First-principles data

Task: estimate the HSE06 on r²SCAN geometries result for an O atom (bonded to 2 In and 1 Zn; 2.86 Å from the defect) at an O vacancy (charge +2; the missing O was bonded to 3 In and 1 Ga; nearest metals Ga at 2.1 Å, In at 2.4 Å, In at 2.4 Å, In at 2.6 Å and In at 3.1 Å) in a-InGaZnO4 (low density, 5.53 g/cc) (remark: such values missed their lab check; a learned potential made the glass).
Answer: NQCC C_Q for ¹⁷O 6.70 MHz